removal of one iodine atom from an isolated SnOI₂ molecule to leave SnOI / PBE0-D3(BJ)//ωB97X-D3(BJ) (remark: not checked against measurements) / dissociation energy at 0 K 1.79 eV